Calculated properties

## a-SiO2 surface with OH coverage of 4.1 nm⁻², etch step (*O)2SiF2 + CF4(g) → (*O)SiF3 + *OCF3 (CF4 breaking the Si-O back bond; once the site has reacted with 1 HF), at the Si that starts bonded to F at 1.57, F at 1.58, O at 1.60 and O at 1.61 Å, whose 1.61 Å bond breaks, 1.45 nm² cell
HSE06-D3(BJ)//r²SCAN+rVV10 with a ωB97M-V cluster correction results
remark: r2SCAN+rVV10 missed its lab check on barriers; one patch of a glass that a learned potential made; one site of one small amorphous model; the surface is metastable, as it has a lower form
activation barrier (from the adsorbed state): 3.06 eV
transition-state energy (relative to the separated reactants): 2.86 eV
reverse barrier: 3.17 eV
overall barrier (largest rise from any state to a later one): 3.06 eV

## dimer-reconstructed Si(100)-(2×1) surface with each dimer atom capped by one F, etch step (*Ge)2SiF2 + HF(g) → (*Ge)SiF3 + *GeH (HF breaking the Si-Ge back bond; once the site has reacted with 1 F2; Ge in place of three of the site's Si neighbours), 1.18 nm² cell
HSE06-D3(BJ)//r²SCAN+rVV10 results
remark: r2SCAN+rVV10 missed its lab check on barriers
activation barrier (from the adsorbed state): 1.35 eV
transition-state energy (relative to the separated reactants): 1.10 eV
reverse barrier: 1.98 eV
overall barrier (largest rise from any state to a later one): 1.35 eV